Relaxed structures from a DFT study of these cases:
- bis(ethylcyclopentadienyl)ruthenium adsorbed on a full inhibitor layer of pinacolborane (bound by HBpin + H* → BC6H12O2* + H2; 1.7 per nm²) on amorphous Si3N4 with 4.3 NH2 and 4.3 NH per nm²
- the reaction N-H* + Ru(EtCp)2 → N-Ru(EtCp)* + EtCpH (Ru(EtCp)2 = bis(ethylcyclopentadienyl)ruthenium) at a full inhibitor layer of pinacolborane (bound by HBpin + H* → BC6H12O2* + H2; 1.7 per nm²) on amorphous Si3N4 with 4.3 NH2 and 4.3 NH per nm²
- the reaction N-[C6H12BO2]* + Ru(EtCp)2 → N-Ru(EtCp)* + [C6H12BO2]EtCp (Ru(EtCp)2 = bis(ethylcyclopentadienyl)ruthenium) at a full inhibitor layer of pinacolborane (bound by HBpin + H* → BC6H12O2* + H2; 1.7 per nm²) on amorphous Si3N4 with 4.3 NH2 and 4.3 NH per nm²
- bis(ethylcyclopentadienyl)ruthenium adsorbed on a full inhibitor layer of pinacolborane (bound by HBpin + H* → BC6H12O2* + H2; 1.7 per nm²), less one molecule per cell, on amorphous Si3N4 with 4.3 NH2 and 4.3 NH per nm²
- the reaction N-H* + Ru(EtCp)2 → N-Ru(EtCp)* + EtCpH (Ru(EtCp)2 = bis(ethylcyclopentadienyl)ruthenium) at a full inhibitor layer of pinacolborane (bound by HBpin + H* → BC6H12O2* + H2; 1.7 per nm²), less one molecule per cell, on amorphous Si3N4 with 4.3 NH2 and 4.3 NH per nm²
- the reaction N-[C6H12BO2]* + Ru(EtCp)2 → N-Ru(EtCp)* + [C6H12BO2]EtCp (Ru(EtCp)2 = bis(ethylcyclopentadienyl)ruthenium) at a full inhibitor layer of pinacolborane (bound by HBpin + H* → BC6H12O2* + H2; 1.7 per nm²), less one molecule per cell, on amorphous Si3N4 with 4.3 NH2 and 4.3 NH per nm²

They can include metastable forms and reference structures, such as a clean host or a free molecule. Learned potentials proposed many of the starting structures, and made any amorphous part.

A slab (BC13H47N46O2RuSi31), relaxed in r2SCAN+rVV10 with the first 39 atoms held:
141
Lattice="10.7284 0 0 0.5929 10.8538 0 0 0 27.5" pbc="T T F"
H 2.188 4.547 6
H 5.754 2.33 6.18
H 10.494 4.261 6.169
H 3.997 7.335 6.398
H 6.981 8.052 6.417
H 3.483 2.948 6.589
H 6.258 10.457 6.727
H 5.228 4.859 6.786
Si 1.007 4.577 6.898
H 1.956 8.568 7.009
H 10.335 1.802 7.178
N 3.734 6.919 7.282
Si 5.192 1.868 7.478
N 3.711 2.662 7.536
N 8.811 6.255 7.483
H 2.967 10.382 7.474
N 5.474 0.144 7.553
H 8.732 0.884 7.605
H 11.187 8.916 7.608
N 0.959 6.191 7.706
Si 7.428 7.49 7.714
N 8.138 0.096 7.828
Si 4.791 5.75 7.882
Si 2.231 7.385 7.867
N 10.335 8.554 8.019
N 1.193 3.546 8.275
Si 10.277 6.88 8.401
N 3.258 10.443 8.433
Si 10.619 2.415 8.501
N 6.178 6.616 8.522
Si 6.697 0.455 8.707
N 6.376 2.136 8.839
Si 2.889 3.427 8.774
Si 9.291 9.658 8.783
Si 8.696 4.95 8.914
N 7.897 8.588 8.904
N 9.094 3.269 8.985
N 3.942 4.813 9.137
N 2.371 7.853 9.543
N 0.548 1.131 9.542
Si 2.272 0.797 9.623
Si 3.488 9.263 9.633
Si 7.504 3.032 9.819
N 9.791 5.969 9.779
N 7.271 4.74 9.887
N 3.076 2.267 10.026
N 4.976 8.616 9.996
Si 6.632 8.919 10.037
Si 6.417 6.197 10.217
N 7.086 10.539 10.346
N 9.641 10.529 10.299
Si 3.915 5.076 10.83
N 3.454 10.568 10.817
Si 10.527 0.268 10.871
Si 1.97 7.052 11.094
N 7.012 7.595 11.108
N 5.005 6.269 11.248
N 2.294 5.33 11.289
N 7.826 2.455 11.418
Si 10.026 5.745 11.432
Si 8.425 10.357 11.495
N 4.611 3.77 11.619
Si 4.706 7.934 11.616
N 0.966 9.666 11.561
Si 3.606 2.448 11.685
N 11.109 7.048 11.73
N 10.518 4.118 11.776
N 3.028 7.986 12.14
N 10.477 1.359 12.224
Si 9.448 2.774 12.241
N 8.953 8.872 12.334
Si 4.356 10.69 12.316
N 4.694 1.286 12.435
Si 1.417 4.255 12.405
Si 10.617 8.569 12.352
Si 6.511 1.831 12.527
H 5.071 3.984 12.503
N 8.717 6.029 12.494
Si 7.917 7.517 12.541
N 2.171 2.695 12.638
N 5.249 9.266 12.6
Si 2.122 9.351 12.814
N 7.415 0.42 12.882
H 8.593 5.343 13.229
Si 1.221 1.357 13.265
N 2.895 10.803 13.316
H 5.843 9.135 13.412
H 7.827 10.712 13.703
N 6.164 2.91 13.786
N 0.833 8.754 13.834
N 9.08 3.247 13.874
N 1.292 4.888 14.008
H 1.094 5.877 14.11
N 7.091 7.693 14.055
H 6.913 3.482 14.154
H 9.862 3.713 14.329
H 6.443 6.96 14.319
H 8.636 2.58 14.491
H 2.028 4.61 14.644
H 7.773 7.815 14.8
N 0.694 1.467 14.895
Ru 4.979 1.739 14.851
H 10.48 1.79 15.043
B 11.122 8.699 15.158
H 0.831 0.595 15.394
H 5.155 9.066 15.365
O 9.915 8.095 15.521
H 3.491 9.595 15.585
C 4.48 9.591 16.045
C 4.353 0.14 16.243
O 1.046 9.237 16.262
H 7.172 10.736 16.287
C 5.727 0.54 16.398
H 2.485 1.358 16.358
H 9.531 10.639 16.425
C 3.556 1.294 16.453
C 5.773 1.929 16.769
C 4.423 2.401 16.763
H 10.026 5.845 16.776
H 6.66 2.511 16.981
H 4.104 3.412 16.971
H 0.883 6.599 16.959
C 9.934 7.976 16.966
H 7.981 8.904 17.112
H 7.968 7.137 17.175
H 4.052 7.818 17.226
C 10.574 6.632 17.296
C 4.426 8.834 17.375
C 10.834 9.185 17.367
C 10.07 10.505 17.366
H 10.189 0.472 17.473
C 8.513 8.031 17.487
H 5.416 8.772 17.834
H 3.763 9.339 18.079
H 9.356 10.561 18.19
H 10.547 6.427 18.368
H 8.501 8.063 18.579
H 1.535 8.153 18.621
C 0.865 9.01 18.664
H 1.463 9.9 18.863
H 10.9 8.875 19.497
